* hydroxylated α-cristobalite SiO2(101) (single silanols, 4.9 OH/nm²), C atom (in C10H29N4Ta; bonded to 3 H and N; one of 6 alike) of reacted Ta(NtBu)(NMe2)3 (turned into C10H29N4Ta (with H2 from the slab, on O)), surface concentration Γ = 0.61 nm⁻²: HSE06 ΔSCF on r2SCAN+rVV10 geometries (remark: not checked against measurements; other products may be lower) core-level C 1s binding-energy shift (relative to C bonded to 3 H and N in gaseous Ta(NtBu)(NMe2)3) 0.81 eV
* bare Ru(0001), C atom (bonded to H and 2 C, and to Ru of the surface; one of 3 alike) of intact adsorbed benzene, coverage 0.99 per nm²: r2SCAN ΔSCF on r2SCAN+rVV10 geometries (remark: not checked against measurements) core-level C 1s binding-energy shift (relative to C bonded to H and 2 C in gaseous C6H6, after adding the adsorbate-free surface's work function) -1.03 eV, initial-state part of the C 1s shift (relative to C bonded to H and 2 C in gaseous C6H6, after adding the adsorbate-free surface's work function) 1.80 eV, final-state (screening) part of the C 1s shift (relative to C bonded to H and 2 C in gaseous C6H6, after adding the adsorbate-free surface's work function) -2.83 eV
* hydroxylated monoclinic HfO2(001) surface (7.6 bridging OH/nm²), C atom (in C3H9Si; bonded to 3 H and Si; one of 3 alike) of reacted SiMe3Cl (split into C3H9Si (on O) and Cl (on Hf)), surface concentration Γ = 0.95 nm⁻²: r2SCAN ΔSCF on r2SCAN+rVV10 geometries (remark: not checked against measurements; other products may be lower) C 1s binding energy minus that of C bonded to 3 H and one Si in Si(CH3)3Cl gas -1.29 eV, initial-state part of the C 1s shift (relative to C bonded to 3 H and Si in gaseous SiMe3Cl) -0.09 eV, final-state (screening) part of the C 1s shift (relative to C bonded to 3 H and Si in gaseous SiMe3Cl) -1.20 eV
* bare Mo(110), C atom (in C6H5S; bonded to H and 2 C, and to Mo of the surface; C-C 1.43 to 1.46 Å, C-surface Mo 2.23 Å; one of 2 alike) of reacted PhSH (split into C6H5S (on Mo) and H (on Mo)), coverage 0.89 per nm²: r2SCAN ΔSCF on r2SCAN+rVV10 geometries (remark: not checked against measurements; other products may be lower) core-level C 1s binding-energy shift (relative to C bonded to H and 2 C in gaseous PhSH, 1.39 and 1.39 Å from its heavy neighbours, after adding the adsorbate-free surface's work function) -1.72 eV, initial-state part of the C 1s shift (relative to C bonded to H and 2 C in gaseous PhSH, 1.39 and 1.39 Å from its heavy neighbours, after adding the adsorbate-free surface's work function) 1.07 eV, final-state (screening) part of the C 1s shift (relative to C bonded to H and 2 C in gaseous PhSH, 1.39 and 1.39 Å from its heavy neighbours, after adding the adsorbate-free surface's work function) -2.79 eV
* amorphous Al2O3 surface at a coverage of 7.2 F atoms per nm², C atom (bonded to 3 H and C; one of 2 alike) of intact adsorbed acetylacetone (enol), surface concentration Γ = 0.90 nm⁻²: r2SCAN ΔSCF on r2SCAN+rVV10 geometries (remark: not checked against measurements; one small patch, and a learned potential made the glass; the surface is metastable, as it has a lower form) C 1s XPS chemical shift vs. C bonded to 3 H and one C (1.50 Å bond to its heavy neighbor) in gaseous acetylacetone 0.71 eV, initial-state part of the C 1s shift (relative to C bonded to 3 H and C in gaseous Hacac, 1.50 Å from its heavy neighbour) 1.44 eV, final-state (screening) part of the C 1s shift (relative to C bonded to 3 H and C in gaseous Hacac, 1.50 Å from its heavy neighbour) -0.73 eV
* bare Cu(111), C atom (in C2H6ClSi; bonded to 3 H and Si; one of 2 alike) of reacted SiMe2Cl2 (split into C2H6ClSi (on Cu) and Cl (on Cu)), coverage 1.14 per nm²: r2SCAN ΔSCF on r2SCAN+rVV10 geometries (remark: not checked against measurements; other products may be lower) core-level C 1s binding-energy shift (relative to C bonded to 3 H and Si in gaseous SiMe2Cl2, after adding the adsorbate-free surface's work function) -1.99 eV, initial-state part of the C 1s shift (relative to C bonded to 3 H and Si in gaseous SiMe2Cl2, after adding the adsorbate-free surface's work function) 0.26 eV, final-state (screening) part of the C 1s shift (relative to C bonded to 3 H and Si in gaseous SiMe2Cl2, after adding the adsorbate-free surface's work function) -2.25 eV
* unpassivated silicon (100) in the p(2×2) tilted-dimer structure, C atom (in C4H10AlO; bonded to H, O and 2 C) of reacted AlMe2(OiPr) (split into C4H10AlO (on Si) and CH3 (on Si)), surface concentration Γ = 0.85 nm⁻²: r2SCAN ΔSCF on r2SCAN+rVV10 geometries (remark: not checked against measurements; other products may be lower; less sure, as electrons probably drifted into a level that the hole pulls down) C 1s XPS chemical shift vs. C bonded to H, O and 2 C in gaseous dimethylaluminium isopropoxide 0.35 eV, final-state (screening) part of the C 1s shift (relative to C bonded to H, O and 2 C in gaseous AlMe2(OiPr)) -1.79 eV